First-principles data

Q: What does r2SCAN shifted to the HSE06 gap give for rubidium lithium dysprosium oxide (RbLiDy2O4) (Cmcm)?
A: The refractive index at 589 nm for light polarized along a is 1.89, the refractive index along the b axis at 589 nm is 1.86 and the RI at 589 nm (along c) is 1.87.

Task: estimate the r2SCAN+rVV10 result for the Ag-In-Bi compound AgInBi2 (P4/mmm).
Answer: plasma energy 6.93 eV, vF,rms 11.4 ×10⁵ m/s, figure of merit ρ0λ 12.3 ×10⁻¹⁶ Ω m², lowest Drude plasma frequency 6.03 eV, Drude plasma energy (maximum over directions) 7.33 eV and resistivity–mean free path product along the best axis 11.0 ×10⁻¹⁶ Ω m²

Task: estimate the r2SCAN+U result for Sr3LaCo4O12 (Pm).
Answer: calculated bandgap energy 0.92 eV

Task: estimate the r2SCAN+rVV10 result for gallium aluminum bromide (Ga3AlBr6) (Cmc21).
Answer: ⟨q_Bader⟩(Ga) 0.68 e, ⟨q_Bader⟩(Al) 2.36 e and ⟨q_Bader⟩(Br) -0.73 e